Computed values

Within r²SCAN+rVV10, the reaction TiCl4 → TiCl3* + Cl* (dissociative adsorption) on Mo(110)-(2×1)-O surface (0.5 ML, threefold hollow sites) (1.12 nm² supercell) (remark: the saddle covers only a later part of the step) is found to have a Bader charge of the reacting Mo atom at the transition state of 0.40 e, a Bader charge of the reacting Ti atom at the transition state of 2.06 e and a Bader charge of the reacting Cl atom at the transition state of -0.58 e.